Computed values

Mg4HgZnTe6 (space group P3m1) by HSE06 => computed smallest direct gap 1.512 eV
Si6 Ta1 V2 (space group C222) by HISS => computed band gap 0.00 eV